Simulation summary

compound; space group; system; method; distance from the Ta atom to its nearest neighbour, Se (charge +1) [Å]; displacement of the Ta atom from the lattice site (charge +1) [Å]
MgZn3Se4; P-43m; Ta on Zn's site, an ordered alloy; r²SCAN; 2.54; 0.01